Calculated properties

We ran DFT (r2SCAN) on vacancy-mediated migration of Mg in tetragonal Nb4N3 (I4/mmm, tetragonal) (Nb-site substitutional–vacancy pair, vacancy also on the Nb site) and found that its local magnetic moment on Mg in the most stable configuration is 0 μB, its defect-induced volume change upon relaxation, lowest-energy state is -4.1 Å3 and its minimum Mg-N distance in the ground state is 2.17 Å.